[r²SCAN] HgRbFrF4 [No. 107]: effective mass of conduction electrons within the a–b plane = 0.56 mₑ, electron effective mass me* along the c direction = 0.63 mₑ
[r2SCAN+U] Mo6Fe4Mg3O24 [No. 2]: electron effective mass at 3° from the b axis = 4.6 mₑ, electron m* at 7° relative to [10−1] = 9.1 mₑ
[r2SCAN+rVV10] SrGeS2 [No. 12]: electron effective mass me* along the b direction = 0.087 mₑ, electron m* at 19° relative to [101] = 0.42 mₑ, electron m* at 14° relative to [10−1] = 1.9 mₑ
[r2SCAN+rVV10] BiCaSrI [No. 166]: effective mass of conduction electrons within the a–b plane = 0.99 mₑ, electron effective mass me* along the c direction = 1.2 mₑ
[r²SCAN] Rb3SrZn2F9 [P-3m1]: effective mass of conduction electrons within the a–b plane = 0.49 mₑ, electron effective mass me* along the c direction = 0.54 mₑ
[r²SCAN] Cd5OS4 [No. 119]: effective mass of conduction electrons within the a–b plane = 0.16 mₑ, electron effective mass me* along the c direction = 0.15 mₑ
[r²SCAN] tetragonal Pb3O4: effective mass of conduction electrons within the a–b plane = 0.40 mₑ, electron effective mass me* along the c direction = 0.45 mₑ
[r2SCAN+rVV10] C7H12N2O2 [No. 2]: electron m* at 28° relative to [1−10] = 2.4 mₑ, electron m* at 10° relative to [11−1] = 8.0 mₑ, electron effective mass m* along a direction tilted 26° from the reciprocal axis a* = 10 mₑ
[r²SCAN] La3CoWO6S3 [P63/m]: effective mass of conduction electrons within the a–b plane = 12 mₑ, electron effective mass me* along the c direction = 1.2 mₑ
[r2SCAN+rVV10] BiAcOSe2 [No. 129]: effective mass of conduction electrons within the a–b plane = 0.12 mₑ, electron effective mass me* along the c direction = 14 mₑ
[r2SCAN+rVV10] RuCsCl6 [No. 166]: effective mass of conduction electrons within the a–b plane = 36 mₑ
[r²SCAN] RbGeH3 [No. 11]: electron effective mass m* along a direction tilted 4° from the reciprocal axis a* = 0.41 mₑ, electron effective mass me* along the b direction = 0.65 mₑ, effective mass mn* for electrons 4° away from the c axis = 1.4 mₑ
[r2SCAN+rVV10] C13H10BrN5O8 [P1]: electron effective mass along a = 1.2 mₑ, me* at 27° from the (010) plane normal = 41 mₑ
[r2SCAN+rVV10] C20H16Cl4 [No. 2]: electron m* at 22° relative to [1−10] = 4.6 mₑ, electron m* at 5° relative to [1−11] = 8.9 mₑ, effective electron mass at 27° to the a direction = 14 mₑ
[r²SCAN] InCu2GdO4 [No. 164]: effective mass of conduction electrons within the a–b plane = 0.41 mₑ, electron effective mass me* along the c direction = 1.5 mₑ
[r²SCAN] EuB5O7F3 [No. 36]: electron effective mass me* along the b direction = 0.56 mₑ, electron effective mass me* along the c direction = 0.64 mₑ, electron effective mass along a = 0.71 mₑ
[r2SCAN+rVV10] GaScCa2Te5 [No. 36]: electron effective mass along a = 0.19 mₑ, electron effective mass me* along the c direction = 0.30 mₑ, electron effective mass me* along the b direction = 4.8 mₑ
[r²SCAN] Ag2SbPS4 [No. 8]: electron effective mass me* along the b direction = 0.77 mₑ, effective electron mass at 11° to the a direction = 1.6 mₑ, electron mass 11° off the ab-plane normal = 3.8 mₑ
[r²SCAN] Au2MgF12 [No. 15]: electron effective mass m* along a direction tilted 5° from the reciprocal axis a* = 2.9 mₑ, effective mass mn* for electrons 5° away from the c axis = 6.3 mₑ, electron effective mass me* along the b direction = 7.0 mₑ
[r2SCAN+U] RaMnP2O8 [No. 12]: electron effective mass me* along the b direction = 9.7 mₑ, electron m* at 3° relative to [10−1] = 12 mₑ
[r²SCAN] PrP3O9·3H2O [No. 174]: effective mass of conduction electrons within the a–b plane = 0.53 mₑ, electron effective mass me* along the c direction = 0.56 mₑ
[r²SCAN] spodiosite-type Ca2AsO4Cl: electron effective mass me* along the c direction = 0.49 mₑ, electron effective mass along a = 0.51 mₑ, electron effective mass me* along the b direction = 0.55 mₑ
[r2SCAN+rVV10] VO(S2O7)(SO4) [P-1]: electron m* at 10° relative to [1−10] = 13 mₑ, effective electron mass at 20° to the a direction = 41 mₑ
[r2SCAN+U] Rb2FeCl2F2 [C2/m]: electron effective mass me* along the b direction = 0.62 mₑ, effective mass mn* for electrons 4° away from the c axis = 0.90 mₑ, electron effective mass m* along a direction tilted 4° from the reciprocal axis a* = 2.2 mₑ